1. yttrium rhodium telluride (Y3RhTe4) in R3m, #160: r2SCAN+rVV10 heat of formation -1.45 eV per atom
2. Mn3Ni6Tl in I4/mmm: r2SCAN+rVV10 cell volume per atom 13.0 A^3/atom